Computed values

1L-WSe2, recoil ejection of Se from the surface, topmost Se, bonded to 3 W atoms of the slab, initial velocity along the outward normal, 1.51 nm² supercell, T = 0 K | DFT (r2SCAN) | mean length of its Se-W bonds to the surface (before the kick) 2.53 Å | Bader charge of the kicked Se (before the kick) -0.50 e | mean Bader charge of the W bonded to it (before the kick) 0.99 e